Simulation summary

With r²SCAN, we obtain for a slab model of the (010) surface of MoW2Nb (thickness t ≈ 9 Å (ordered-cell indices), V substitution at the outermost Mo sites) an E_vac − E_F of 4.67 eV.

Calculations on the (010) facet of PdCa3 (No. 62) (film thickness 9.6 Å) with HSE06 yield an E_vac − E_F of 2.71 eV.

Calculations on a slab model of the (101) surface of Al4Pt4Ba (around 8 Å in thickness, indices relative to the ordered structure's axes) with PBEsol yield an E_vac − E_F of 4.25 eV.

Calculations on substitutional Cd on the Sb site (CdSb) in a sheet of Cu2Sb2S5 (1 of 8 replaced) with PBEsol (remark: doubtful) yield an E_vac − E_F of 5.83 eV.